r²SCAN molecular dynamics gives one impact of a neutral 5 eV Cl atom on NH2/NH-terminated amorphous Si3N4 after structural rearrangement (θi = 0°, aimed at a spot 0.1 Å from the highest-lying Si atom, trajectory line 0.60 Å from H lying 0.7 Å above the top and 0.66 Å from N lying at the top, T = 0 K, depth counted down from the host's highest atom, negative above it) (remark: the total energy wasn't well conserved; one trajectory, not a mean; a learned potential made the glass) a rise in potential energy 1.3 fs into the simulation of -0.44 eV, a rise in potential energy 13.3 fs into the simulation of -0.53 eV, a rise in potential energy 25.3 fs into the simulation of 0.16 eV, a rise in potential energy 39.2 fs into the simulation of 0.42 eV, a rise in potential energy 58.4 fs into the simulation of 1.38 eV and a rise in potential energy 80.2 fs into the simulation of 2.10 eV.
r²SCAN molecular dynamics gives the recoil ejection of GaF from the surface of rearranged form of bare β-Ga2O3(010), then modified (O replaced by 2 F: 0.7 per nm²) (E_kick = 16.23 eV away from the surface along its normal, on GaF as a whole incl. bridging ligands, single run, 3 Ga-O and 1 F-Ga anchoring bonds, Ga 0.53 Å below the topmost atom, 1.37 nm² cell, 0 K) a rise in potential energy 87.95 fs into the simulation of 9.91 eV, a rise in potential energy 106.66 fs into the simulation of 9.95 eV and a rise in potential energy 123.94 fs into the simulation of 9.68 eV.
r²SCAN molecular dynamics gives one impact of a neutral 15 eV Ar atom on clean GaN(10-10) (along the surface normal, projectile path 1.79 Å from N at the top and 1.80 Å from Ga 0.3 Å down from the top, 0 K slab, depths from the highest atom of the host, negative above it) (remark: one trajectory, not a mean) a rise in potential energy 63.2 fs into the simulation of 8.17 eV, a rise in potential energy 79.8 fs into the simulation of 8.73 eV, a rise in potential energy 93.9 fs into the simulation of 8.27 eV, a rise in potential energy 107.9 fs into the simulation of 6.62 eV, a rise in potential energy 121.9 fs into the simulation of 6.45 eV and a rise in potential energy 163.3 fs into the simulation of 5.44 eV.
r²SCAN molecular dynamics gives the recoil ejection of RuCl from the surface of initially clean Ru(0001) surface with Cl at a coverage of 7.9 × 10¹⁴ cm⁻² (kick along the outward normal to the group fragment of 1 Ru and 1 Cl as a whole with ligands that it shared with its neighbours, which has 9 Ru-Ru, 2 Ru-Cl and 2 Cl-Ru bonds to the surface and whose Ru lies 2.09 Å below the highest atom, 0.76 nm² cell at 0 K, one trajectory after a recoil of 10.08 eV) a rise in potential energy 14.89 fs into the simulation of 1.04 eV, a rise in potential energy 29.95 fs into the simulation of 2.51 eV, a rise in potential energy 46.34 fs into the simulation of 3.61 eV, a rise in potential energy 64.26 fs into the simulation of 4.26 eV, a rise in potential energy 82.29 fs into the simulation of 4.94 eV and a rise in potential energy 105.19 fs into the simulation of 5.74 eV.
r²SCAN molecular dynamics gives one impact of a neutral 50 eV Ar atom on α-quartz SiO2(0001) with 9.7 geminal silanols per nm² after substituting F for 6.3 OH per nm² (incident along the normal, aimed at a point 0.1 Å from the highest Si atom, on a line that passes 1.10 Å from F 0.1 Å above the top and 1.50 Å from O 0.4 Å below the top, slab at 0 K, depths below the host's highest atom, negative above it) (remark: one trajectory, not a mean) a rise in potential energy 27.9 fs into the simulation of 15.28 eV, a rise in potential energy 47 fs into the simulation of 23.10 eV, a rise in potential energy 68 fs into the simulation of 31.13 eV, a rise in potential energy 92 fs into the simulation of 29.83 eV, a rise in potential energy 141.5 fs into the simulation of 26.58 eV and a rise in potential energy 165.5 fs into the simulation of 26.76 eV.
r²SCAN molecular dynamics gives one impact of a neutral 15 eV Ar atom on Mo(110), with half a layer of O in threefold hollows (2×1) (incident along the normal, aimed at a point 0.1 Å from the middle of the widest gap between the top atoms, on a line that passes 1.57 Å from Mo 0.1 Å below the top and 1.60 Å from Mo 0.1 Å below the top, slab at 0 K, depths below the host's highest atom, negative above it) (remark: one trajectory, not a mean) a rise in potential energy 183.1 fs into the simulation of 4.16 eV.